Computed values

With HSE06, we obtain for Cr₃NbHf₂N₆ (#156) (remark: doubtful: it includes the strain energy of another functional's geometry) a formation energy from the elements of -1.16 eV atom⁻¹.